Calculated properties

Within hybrid DFT (HSE06), the (110) facet of tetragonal TaAu<sub>2</sub>Cu (P4mm) (film 10.1 angstroms in thickness) is found to have a work function Φ of 4.52 eV.
Within SevenNet-0 (machine-learned potential), the neutral potassium self-interstitial in tetragonal Rb<sub>2</sub>K<sub>2</sub>OBr<sub>2</sub> (I4/mmm) (35-atom supercell, referenced to the pure elements) is found to have a formation energy of 0.28 eV.
tetragonal NiZnAs (P4/nmm) was studied in DFT-PBEsol, where its softest optical mode frequency at q = 0 (negative if unstable) equals 95.73 1/cm.
Within DFT-PBEsol, an oxygen-on-nitrogen substitution (next to 3 Hf and 3 Sc) in rhombohedral Sc<sub>5</sub>Hf<sub>3</sub>N<sub>8</sub> (R-3m) (substitution level 1/16) is found to have an electronic DOS in a window of about ±0.4 eV centered on the Fermi energy of 0.221 states/eV per atom.
The (11-20) facet of rhombohedral Mg<sub>2</sub>Pb<sub>3</sub>S<sub>3</sub>Se<sub>2</sub> (R3m) (film 4.0 angstroms in thickness) was studied in MS2 (remark: doubtful: it includes the strain energy of another functional's geometry), where its specific surface energy equals 0.26 J/m2.
A sheet of Mn2CoO6 (P-31m) (2 layers) was studied in DFT (r2SCAN), where its maximum site-projected spin moment equals 2.892 μ_B.
orthorhombic Sr<sub>2</sub>Zn<sub>4</sub>In<sub>3</sub>Ge (C222) was studied in r²SCAN+SOC, where its electronic DOS in a window of about ±0.4 eV centered on the Fermi energy equals 0.340 states/eV per atom.
The (11-20) facet of rhombohedral Ga<sub>2</sub>Al<sub>3</sub>As<sub>2</sub>Sb<sub>3</sub> (R3m) (film 4.2 angstroms in thickness) was studied in DFT-PBEsol, where its calculated minimum vertical band gap equals 1.484 eV.